monoclinic AlIrBr6 [C2] | r2SCAN+rVV10 (remark: without LO-TO splitting) | ω_max(Γ) 303 cm⁻¹
orthorhombic K2Hf2O5 [Pnna] | DFT-r2SCAN (remark: without LO-TO splitting) | ω_max(Γ) 772 cm⁻¹
tetragonal Cs2HgO2 [I4/mmm] | r2SCAN+rVV10 (remark: without LO-TO splitting) | ω_max(Γ) 617 cm⁻¹
monoclinic Eu(SO4)(OH) [P21/c] | DFT-r2SCAN (remark: without LO-TO splitting) | ω_max(Γ) 3676 cm⁻¹
matlockite-type SrClF [P4/nmm] | DFT-r2SCAN (remark: without LO-TO splitting) | ω_max(Γ) 314 cm⁻¹
hexagonal NaSiBO4 [P63] | DFT-r2SCAN (remark: without LO-TO splitting) | ω_max(Γ) 1127 cm⁻¹
rhombohedral BaMg2V2O8 [R-3] | DFT-r2SCAN (remark: without LO-TO splitting) | ω_max(Γ) 951 cm⁻¹
Cu3Mg(OH)6Cl2 [P-3m1] | r2SCAN+rVV10 (remark: without LO-TO splitting) | ω_max(Γ) 3571 cm⁻¹
orthorhombic TiSbS3 [Pnma] | r2SCAN+U+rVV10 (remark: without LO-TO splitting) | ω_max(Γ) 383 cm⁻¹
Zn2Ge2AsP3 [C2] | DFT-r2SCAN (remark: without LO-TO splitting) | ω_max(Γ) 383 cm⁻¹
tetragonal Gd2NiO4 [I4/mmm] | r2SCAN+U (remark: has imaginary modes; without LO-TO splitting) | ω_max(Γ) 763 cm⁻¹
Ba7Ga(BO3)6 [R-3] | DFT-r2SCAN (remark: without LO-TO splitting) | ω_max(Γ) 1240 cm⁻¹
rhombohedral CuTi2(PO4)3 [R-3c] | DFT-r2SCAN (remark: has imaginary modes; without LO-TO splitting) | ω_max(Γ) 1192 cm⁻¹
cubic (NH4)2NaInF6 [Fm-3m] | DFT-r2SCAN (remark: has imaginary modes; without LO-TO splitting) | ω_max(Γ) 3483 cm⁻¹
monoclinic Li2CaBr4 [C2/m] | r2SCAN+rVV10 (remark: without LO-TO splitting) | ω_max(Γ) 363 cm⁻¹
tetragonal Ba2HfVO6 [I4/mmm] | r2SCAN+U (remark: without LO-TO splitting) | ω_max(Γ) 782 cm⁻¹